First-principles data

At the PBEsol level, a (001)-oriented surface of GaCo4Se8 [F-43m] (film thickness 15.0 Å) shows a density of states N(E) averaged over approximately EF ± 0.2 eV of 0.390 states/eV per atom.